{"formula": "NiAl", "sg": "Pm3̄m", "case": "Br interstitial, HBr/H₂ atmosphere at 1 bar per gas, in the absence of compound formation", "xc": "r²SCAN+rVV10 on rescaled r²SCAN geometries", "remark": "not checked against measurements; the small cell strains the interstitial, raising its energy", "log10 of the solubility in Br atoms per host atom (100 °C)": -116.4, "log10 of the solubility in Br atoms per host atom (400 °C)": -66.6, "log10 of the solubility in Br atoms per host atom (800 °C)": -43.5}
{"formula": "wurtzite Al₀.₆₇Sc₀.₃₃N in which Ca replaces 6.25% of the cations and 2.08% of the N sites are left vacant for charge compensation", "case": "fully relaxed, single Al₂₉Sc₁₆Ca₃N₄₇ SQS, single domain", "xc": "LDA", "remark": "not checked against measurements", "piezoelectric constant e33 [C/m²]": 2.72, "piezoelectric constant e31 [C/m²]": -0.69, "piezoelectric constant e15 [C/m²]": -0.35, "piezoelectric constant e31,f of a clamped film [C/m²]": -2.57}
{"formula": "α-quartz SiO₂(0001) with a geminal silanol density of 9.7 nm⁻²", "case": "C atom (in C3H10N, which has no bond to the surface; bonded to 3 H and C) of reacted HNEtMe (turned into C3H10N (with H from the slab, with no bond to the surface)), coverage = 0.70/nm2", "xc": "r²SCAN+rVV10", "remark": "other products may be lower", "bond length C-H [Å]": 1.09, "bond length C-C [Å]": 1.52, "height above the adsorbate-free surface's top heavy atom [Å]": 2.4}
{"formula": "substitutional N at the O site in low-density amorphous InGaZnO₄ (ρ = 4.75 g/cm³)", "case": "O site whose first coordination shell was Ga, Ga, In and Zn at 1.84, 2.02, 2.25 and 2.35 Å, respectively", "xc": "HISS", "remark": "a learned potential made the glass; not checked against measurements, and a related check on crystals missed; one site in one model", "transition level below conduction band (+1/-1) [eV]": 1.22, "transition level above valence band (+1/-1) [eV]": 2.18}
{"formula": "amorphous In-Zn oxide (In:Zn = 1:1)", "case": "Zn atom (neighbours O at 1.93, 1.96 and 1.97 Å; nearest metal In at 3.07 Å; 1.89 Å from the defect) at an O vacancy (charge +1; the missing O was bonded to 2 In and 3 Zn; nearest metals Zn at 1.9 Å, In at 2.2 Å, Zn at 2.4 Å, Zn at 2.6 Å and In at 2.6 Å)", "xc": "r2SCAN", "remark": "a learned potential made the glass; it may ionize in a larger cell; this form is never the stable one in HSE06", "net s spin on the atom (in its PAW sphere) [electrons]": 0.028, "net p spin on the atom (in its PAW sphere) [electrons]": 0.039, "net d spin on the atom (in its PAW sphere) [electrons]": 0.013}
{"formula": "one excess Mg atom in methyl-terminated silicate glass (SiCOH) having 2 methyl groups per 3 Si atoms", "case": "charge state q = 0, lowest-energy site per supercell, averaged over supercells", "xc": "PBEsol on r²SCAN geometries", "remark": "not checked against measurements; the glass is a bond-switching model", "solution energy (against bulk Mg) [eV]": 1.06, "solution energy (against a free Mg atom) [eV]": -0.65}
{"formula": "bare C54-phase TiSi₂(001)", "case": "C atom (bonded to 3 H and C; C-C 1.50 Å) of intact adsorbed acetylacetone (enol), coverage = 0.64/nm2", "xc": "r²SCAN ΔSCF on r²SCAN+rVV10 geometries", "remark": "its lab check passed, but had no case like this; the thin slab distorts; the surface is metastable, as it has a lower form; the hole is probably overscreened in this small cell; a charge-transfer final state, so the main line may lie higher", "core-level C 1s binding energy (from the Fermi level, calibrated to one measured line) [eV]": 285.72}
{"formula": "4H-SiC", "sg": "P6₃mc", "case": "N interstitial, 4H polytype, neutral, 1 unpaired electron", "xc": "HSE06", "remark": "from a small supercell, whose images affect the defect strongly", "distance from N to C (the nearest C) [Å]": 1.37, "stretching force constant between N and C (the nearest C) [eV/Å²]": 37.6, "distance from N to Si (the nearest Si) [Å]": 1.67, "stretching force constant between N and Si (the nearest Si) [eV/Å²]": 25.3, "distance from N to Si (the 2nd nearest Si) [Å]": 1.71, "stretching force constant between N and Si (the 2nd nearest Si) [eV/Å²]": 20.3}
{"formula": "C-type Y₂O₃", "case": "native O interstitial, lowest formation energy configuration for each q", "xc": "r2SCAN", "remark": "not checked against measurements", "relaxation volume (charge -2, Fermi level at the valence band top) [Å³]": 10.9, "relaxation volume (charge -2, Fermi level at the conduction band bottom) [Å³]": 2.2, "slope of the formation energy with tensile biaxial strain in the (001) plane (charge -2, Fermi level at the valence band top) [meV/%]": -100, "slope of the formation energy with tensile strain under uniaxial stress along [110] (charge -2, Fermi level at the valence band top, minimum over orientations) [meV/%]": -53, "slope of the formation energy with tensile strain under uniaxial stress along [110] (charge -2, Fermi level at the valence band top, maximum over orientations) [meV/%]": -28}
{"formula": "amorphous In-Ga-Zn oxide (In:Ga:Zn = 1:1:4)", "case": "O atom (neighbours Zn at 1.96 Å (which has 4 O), Zn at 1.98 Å (4 O), Zn at 2.02 Å (4 O), Zn at 2.07 Å (5 O)), defect-free, quenched sample 4, 1 eV broadening, energy scale calibrated to ZnO's measured peak", "xc": "r²SCAN with half a core hole", "remark": "such values missed their lab check; a learned potential made the glass", "onset of the O K-edge absorption (where the cross-section reaches 0.25 Mb) [eV]": 531.71, "centroid of the O K-edge absorption (over 528 to 548 eV) [eV]": 538.72, "peak energy of the O K-edge absorption (1st of 4 peaks) [eV]": 534.7, "peak energy of the O K-edge absorption (2nd of 4 peaks) [eV]": 537.8, "peak energy of the O K-edge absorption (3rd of 4 peaks) [eV]": 540.7, "peak energy of the O K-edge absorption (4th of 4 peaks) [eV]": 543.8}
{"formula": "silicon-rich amorphous SiN:H containing 13 at.% hydrogen (modeled as Si₅₂N₅₆H₁₆)", "case": "reaction Si-N + H2 → Si-H + H-N of one molecule with one Si-N bond, breaking one 1.85 Å bond, chosen for its low saddle-point energy, between an attacked Si with 4 N ligands and a leaving N linking 3 Si at 110° and 131° to the bond", "xc": "r²SCAN on r²SCAN+rVV10 geometries", "remark": "the same calculation in r2SCAN+rVV10 missed its lab check on reaction energies; the glass is a bond-switching model", "reaction energy (from the free gas and the empty glass, negative if favourable) [eV]": -0.35}
{"formula": "fluorinated monoclinic HfO₂(1̄11) surface with 18.3 F atoms per nm²", "case": "one impact of a neutral 15 eV Ar atom, incident along the normal, on a line that passes 1.14 Å from F 1.0 Å above the top and 1.30 Å from Hf 0.5 Å below the top, slab at 0 K, at the moment of the greatest force on the projectile", "xc": "r2SCAN", "remark": "not checked against measurements; one trajectory, not a mean", "potential energy (relative to the slab at rest and the projectile far away) [eV]": 3.84}